| Crystal | Space group | Case | Method | Remark | Result |
|---|---|---|---|---|---|
| isolated W atom on a single WSe2 layer | - | - | GGA-PBEsol | the same calculation in r2SCAN+rVV10 missed its lab check on metal adatoms; the adatom is metastable, as it's lower once it enters or rearranges the surface | E_ad, free-atom reference (negative for exothermic adsorption) -1.544 eV |
| reaction CH3C(C)C(C)CH3* + O* → CH3C(C)C(C)CH2* + OH* on the Ru(10-11) surface | - | - | harmonic transition-state theory on rev-vdW-DF2 | this method missed its lab check on barriers | log10 of the site-normalized forward rate constant in s⁻¹ at unit coverages, 200 °C 1.9; log10 of the site-normalized forward rate constant in s⁻¹ at unit coverages, 300 °C 3.7; log10 of the site-normalized forward rate constant in s⁻¹ at unit coverages, 400 °C 5.0; log10 of the site-normalized backward rate constant in s⁻¹ at unit coverages, 300 °C 9.6 |
| 3C-SiC:Ga (F-43m, [Ga] = 3.0×10²¹ cm⁻³, 6.25% of Si sites) | - | periodic array of neutral dopants, at the undoped r2SCAN lattice, no spin-orbit coupling | r²SCAN | not checked against measurements | VBM shift upon doping, with host-core alignment 0.192 eV; valence-band-edge spectral weight after doping 87 %; Ga share of the VB edge 6.1 %; E_C(doped) − E_C(undoped) with the host cores aligned 0.203 eV; spectral weight P_Km(k) of the conduction band edge state 97 %; Ga character at the bottom of the conduction band 4.4 % |
| an extra Sb atom in amorphous Al2O3 | - | charge -1, mean over cells' lowest sites | r²SCAN | this method missed its lab check; a learned potential made the glass | nearest-neighbor distance of Sb 2.20 angstrom |
| α-quartz silica | - | N on the O site adjacent to an interstitial F atom, charge -1, spin 1/2, about C1 symmetry, nucleus: Si with 3 O at 1.66 to 1.72 Å, 1 F at 1.72 Å and 1 N at 1.73 Å, 1.73 Å from the atom with the most spin | HSE | - | spin density integrated over the atom's Voronoi cell -0.008 electrons; s-orbital spin population in the atom's PAW sphere -0.004 electrons; PAW-sphere p spin population of the atom -0.007 electrons; atomic d spin population ρ_d (PAW sphere) -0.001 electrons |
| rutile-structured TiO2 with Ti-site Hf substitution (1 in 8 f.u.) | - | (001) film at -2% biaxial strain, space group C2/m, the ideal rutile cell's axes a ≤ b | GGA-PBEsol | the same calculation in r2SCAN+rVV10 missed its lab check; r2SCAN+rVV10 missed a lab check of how strain shifts anatase's soft mode; undoped rutile TiO2 comes out much too soft | soft-mode frequency along the a axis 51 1/cm; wavenumber of the soft transverse optical phonon polarised along b 51 1/cm; soft-mode wavenumber along c 51 1/cm; soft-mode dielectric strength normalised to the sum over all polar phonons (E ∥ a) 0.23; relative weight of the soft mode in the phonon part of the permittivity (E ∥ b) 0.23; soft-mode fraction of the ionic dielectric constant along c 0.47 |
| solid Sn(C7H5O2)(Me)3 (C7H5O2 has SMILES O=c1cccccc1[O-]) | - | molecular crystal, space group P21/c, 4 formula units per primitive cell | rev-vdW-DF2 | - | average Sn-O bond distance 2.258 angstrom; average Sn-C bond distance 2.171 angstrom; minimum intermolecular C–H distance 2.73 angstrom; minimum intermolecular O–H distance 2.46 angstrom; closest intermolecular C···C contact 3.43 angstrom; minimum intermolecular Sn–C distance 4.29 angstrom |
| isolated neutral Ag–Te atom pair | - | lowest electronic state found, the interaction energy over the bare nuclei's repulsion | scalar-relativistic r2SCAN | not checked against measurements | screening function χ at an internuclear separation of 1.4 Å 0.00182; screening function χ at an internuclear separation of 1.5 Å 0.00123; screening function χ at an internuclear separation of 1.6 Å 0.000817; screening function χ at an internuclear separation of 1.8 Å 0.000308; screening function χ at an internuclear separation of 2 Å 4.91e-05; screening function χ at an internuclear separation of 2.2 Å -7.95e-05 |
| amorphous In-Ga-Zn-O (In:Ga:Zn = 4:1:1) | - | O atom (bonded to 4 In at 2.11 to 2.64 Å), defect-free, quenched sample 4 | HSE06 on r2SCAN geometries | such values missed their lab check; a learned potential made the glass | ¹⁷O quadrupolar coupling constant C_Q -2.36 MHz |
| a-Ta2O5 with a surface OH coverage of 4.7 per nm² | - | MoO2Br2 adsorbed, 1.27 nm² cell, gas at 10 Pa | transition-state theory on HSE06-D3(BJ)//r2SCAN+rVV10 | not checked against measurements; includes a surface proton's move; one patch of a glass that a learned potential made; the slab has a lower form | log10(θ) at adsorption-desorption equilibrium for the intact molecule, 250 °C, reactions ignored 0.0 |
| hexagonal silicon carbide | P6_3mc | Si-site Ni at the Si-core 30° partial (Shockley type, basal plane), 4H polytype, Burgers vector 1/3⟨1-100⟩, line along ⟨11-20⟩, glide plane (0001), core structure: glide set, with its core atoms paired along the line, one defect per 12.3 Å of line | r²SCAN | this method missed its lab check in Si | E_b to the dislocation (E_b > 0 attractive), E_F at midgap, q_core = 0, q_bulk = -1 1.66 eV; dislocation binding energy of the defect with charge 0, positive if attractive 2.20 eV; dislocation binding energy of the defect with charge -1, positive if attractive 1.54 eV |
| MoF6* → MoF5* + F* on the Si-terminated tetragonal MoSi2(112) surface | - | - | r2SCAN+rVV10//rev-vdW-DF2 | the same calculation in rev-vdW-DF2 missed its lab check; the saddle is mainly another motion than the bond's breaking | activation energy from the adsorbed reactant 0.43 eV; apparent activation energy relative to the gas-phase reactant -2.73 eV |
| amorphous In-Ga-Zn oxide (In:Ga:Zn = 1:1:2) | - | O atom (neighbours Ga at 1.82 Å (which has 4 O), Zn at 1.94 Å (4 O), In at 2.19 Å (5 O)), defect-free, quenched sample 3, rearranged to a lower form, 1 eV broadening, energy scale calibrated to ZnO's measured peak | r2SCAN with a full core hole | such values missed their lab check; a learned potential made the glass | oxygen K-edge photoabsorption onset (defined by σ reaching 0.25 Mb) 532.14 eV; normalized first moment of the O K-edge XAS spectrum over 528–548 eV 538.21 eV; X-ray energy at which the O K-edge absorption has its only peak 534.3 eV |
| reaction of SiHF2(GeH3) with H2O2 in water to give H2O and SiF2(OH)(GeH3) | - | undissociated molecules at 1 mol/L in pure water, no explicit solvent | r2SCAN-D4/SMD//B3LYP-D4 | checked against only a few measurements | ΔG of reaction (25 °C) -449.2 kJ mol⁻¹ |
| interstitial C near the interface of SiO2 on the polar faces of 4H-SiC | - | 6.1 Å into the 4H-SiC from interface 2, the C face, (000-1), of 4H-SiC against SiO2, bonded to 1 C + 2 Si at charge +2, bonded to 4 Si at charge -2 | HSE | one site in one model; this method missed its lab check | C-13 isotropic hyperfine constant (A_iso) on the maximum-spin atom, charge state 0 17.0 MHz |
| gas-phase bond fission of GeH2I2 yielding GeHI2 + H | - | - | B2GP-PLYP-D3(BJ)//ωB97X-D3(BJ) | not checked against measurements | BDE at 0 K 3.14 eV |
| GaCl2⁻ formation through loss of neutral NH3 in DEA to gaseous GaCl2(NH3) | - | - | r2SCAN-D4//ωB97X-D3(BJ) | not checked against measurements | 0 K thermochemical threshold energy -1.97 eV |
| clean (-111) face of ZrO2 in the monoclinic phase | - | surface O atom (bonded to 2 Zr, and to Hf of the adsorbate; 0.1 Å above the adsorbate-free surface's top heavy atom) beside the adsorbed product of the step HfCl4 → HfCl3* + Cl*, coverage 0.75 per nm² | HSE06 ΔSCF on r2SCAN+rVV10 geometries | its lab check passed, but had no case like this; the product may have lower forms | O 1s binding energy (referenced to the vacuum level of the adsorbate-free surface, calibrated to one measured line) 535.43 eV; O 1s core-level shift with respect to the substrate line 0.25 eV |
| beta-silicon nitride | - | Hf on the Si site, charge -1, spin 1/2, about Cs symmetry, nucleus: N with 3 Si at 1.72 to 1.76 Å, 3.19 Å from the atom with the most spin | DD-PBE0 on HSE06 geometries | - | isotropic ¹⁴N hfcc 34.3 MHz; nitrogen-14 anisotropic hyperfine parameter (A∥ − a)/2 1.80 MHz; e²Qq/h (¹⁴N) -2.07 MHz; spin density integrated over the atom's Voronoi cell 0.064 electrons |
| gas-phase electron-impact dissociative ionization SiFCl2 + e⁻ → Cl⁺ + SiFCl + 2e⁻ | - | - | CCSD(T)//ωB97X-D3(BJ) | not checked against measurements | 0 K thermochemical threshold energy 15.60 eV |
| SiHF_ads → SiF_ads + H_ads on silicon-terminated Mo3Si(110) | - | - | RPBE//rev-vdW-DF2 | the top lies below the separated reactants or products | activation energy from the adsorbed reactant 0.20 eV |
| one added water molecule (whole or as two hydroxyls) in amorphous In-Ga oxide (In:Ga = 1:1) | - | at a site beside a void where it rests at charge 0 as two hydroxyls, with O bonded to In at 2.16 Å, In at 2.16 Å, Ga at 2.17 Å, and O bonded to Ga at 2.09 Å, In at 2.18 Å, Fermi level at the conduction band minimum, against water vapour | DD-PBE0 | a learned potential made the glass; not checked against measurements, and a related check on crystals missed; without dispersion; one site in one model | ΔE_f (charge 0) -0.76 eV |
| Y,Ce-codoped polar orthorhombic (Pca2_1) Hf0.5Zr0.5O2 with Y on 6.25% and Ce on 3.12% of the cation sites and compensating vacancies on 1.56% of the O sites | - | stress-free, one quasi-random Zr15Hf14Y2CeO63 cell, uniform polarization reversal through the tetragonal structure | r2SCAN+rVV10 | - | V_TS per cation 34.05 Å³; calculated bandgap energy (at the transition state) 2.46 eV |
| gas-phase dissociation MoMeF⁻ → MoMe + F⁻ | - | - | ωB97M-V//ωB97X-D3(BJ) | not checked against measurements; a ground state's spin is unsure | dissociation energy at 0 K 2.82 eV |